Computed values

Crystal, Space group, System, Theory, Remark, Result
InGa6P7, P1, "neutral P vacancy (site 3 of 4), 28-atom cell", PBEsol+D3, "doubtful: the moment doesn't fit the electron count, so bands are partly filled on this k-mesh", net spin moment of the cell 0.582 μB; largest spin moment on one atom 0.084 μB
K4Ag2Au2SeS3, #44, -, r2SCAN meta-GGA, -, bulk modulus 34 GPa
Ba2InGa3O8, #166, -, MACE-MPA-0 (machine-learned potential), -, volume 15 Å³ per atom
LuCuSi, P63/mmc, "La substituting for Lu, 1 in 8", r2SCAN+SOC, doubtful: it includes the strain energy of another functional's geometry, substitution energy 0.4 eV
LaPd2Al2, #129, "Ag_Pd (4-fold site), on 1 of 16 sublattice sites", PET-MAD-S 1.6 (machine-learned potential), -, substitution energy 1.3 eV
HfMoN, #156, "neutral V_Hf, supercell of 27 atoms", DFT (PBEsol), -, density of states within about 0.4 eV of the Fermi level 0.483 states/eV per atom
La2MnPt4Si3, P-4m2, "Fe substituting for Mn, 1 in 4", PET-OMat-S (machine-learned potential), not the ground state, substitution energy 0.1 eV
PdPtSi, #129, -, SOGGA, -, density of states within about 0.4 eV of the Fermi level 0.227 states/eV per atom
Y2InP, #166, "(11-20) surface, 7.7 Å thick film", HISS, doubtful: it includes the strain energy of another functional's geometry, surface energy 1.2 J/m²
Sn2PbP2Se6, #147, -, HSE06 hybrid DFT, doubtful: it includes the strain energy of another functional's geometry, energy of mixing from Sn3P2Se6 and Pb3P2Se6 in the P-3 structure 2.601 meV/atom
Mg5ZnGa4, #123, "neutral Zn_Ga (site 2 of 2), supercell of 40 atoms", HSEsol, -, density of states within about 0.4 eV of the Fermi level 0.306 states/eV per atom
Sr3TaAl2O9, #164, "Ba_Sr (site 2 of 2), on 1 of 9 sublattice sites", DFT (PBEsol), -, substitution energy 0.4 eV
Cs2GeF2Br3Cl, #42, -, rMS-RPBEl, doubtful: it includes the strain energy of another functional's geometry, formation energy -1.6 eV per atom
Ca5Ge3O, Fmmm, "In substituting for Ge (site 3 of 3), 1 in 12", AM05, -, density of states within about 0.4 eV of the Fermi level 0.531 states/eV per atom
Cd3Zn2TeSe4, #8, -, PET-MAD-S 1.6 (machine-learned potential), -, formation energy -0.7 eV per atom
La3AlO6, #36, "P_O (site 3 of 4), on 1 of 24 sublattice sites", r2SCAN meta-GGA, -, net spin moment of the cell 1 μB; largest spin moment on one atom 0.411 μB